NbW6Mo5 [Immm], (001) surface, 20.1 Å film
functional: LDA
theoretical band gap E_g: 0.00 eV